r²SCAN run on FeTa₃S₆ (space group No. 182) finished: crystal density = 7.40 g/cm³, energy above the lowest-energy combination of other phases = -11 meV per atom, atomisation energy per atom = 5.79 eV/atom, D(E_F) = 0.34 per eV per atom